DFT results

compound  space group  system  method  remark  result
4H-carborundum  P6<sub>3</sub>mc  phosphorus substituting for carbon neighboring scandium substituting for silicon (P<sub>C</sub>–Sc<sub>Si</sub>), 4H polytype, charge +1, spin 1/2, on the quasi-cubic site of C and the quasi-cubic site of Si, about Cs symmetry, nucleus: P with 3 Si at 2.14 to 2.16 Å and 1 Sc at 2.43 Å, part of the defect, 3.32 Å from the atom with the most spin  DD-PBE0 on HSE06 geometries  -  net spin within the atom's Voronoi cell 0.007 electrons
polar orthorhombic hafnium(IV) oxide  Pca2<sub>1</sub>  titanium substituting for hafnium neighboring zirconium substituting for hafnium (Ti<sub>Hf</sub>–Zr<sub>Hf</sub>), charge -2, spin 1, about C1 symmetry, nucleus: Hf with 7 O at 2.06 to 2.22 Å, 3.45 Å from the atom with the most spin  HSE06  the electron may be partly the host's own  net spin within the atom's Voronoi cell 0.007 electrons; d contribution to the site's PAW-sphere spin magnetisation 0.006 electrons